First-principles data

1. Sc2Co3Ir3B4 in Cmmm: AM05 (remark: doubtful: the cell and its end members may not have kept one structure) ΔH_mix relative to ScIr3B2 (P6/mmm) and ScCo3B2 (P6/mmm) 5.829 meV/atom
2. Sc2Co5IrB4 in Cmmm: RPA@r2SCAN (remark: doubtful: the cell and its end members may not have kept one structure) ΔH_mix relative to ScIr3B2 (P6/mmm) and ScCo3B2 (P6/mmm) -2.256 meV/atom